ordered In<sub>0.4</sub>Al<sub>0.6</sub>P<sub>0.8</sub>Sb<sub>0.2</sub> (No. 44) | DD-r2SCANH | theoretical smallest direct gap: 1.809 eV